First-principles data

## H_O in a-InSbO (In:Sb = 5:1)
HSE06 results
remark: a learned potential made the glass; not checked against measurements
standard deviation over sites of the reaction energy per H for filling the vacancy from H2 gas, charge state 0 empty and +1 filled, Fermi level at the CBM: 0.34 eV
standard deviation over sites of the reaction energy per H for filling the vacancy from H2 gas, charge state +2 empty and +1 filled, Fermi level at the CBM: 0.64 eV